Compound & Space group & System & Functional & Calculated smallest direct gap [eV] \\
\hline
GaB$_{2}$N$_{2}$P & I$\bar{4}$m2 & +2.4% biaxial strain parallel to (001) & DFT-LDA & 0.949 \\